Computed values

Task: estimate the rVV10 result for C9H5N in P-1 (-0.75% biaxial strain in the (001) plane) (remark: doubtful).
Answer: electron effective mass 1.31 mₑ

Task: estimate the DFT (PBEsol) result for TaTi7N4 in P3m1.
Answer: calculated band gap 0.0 eV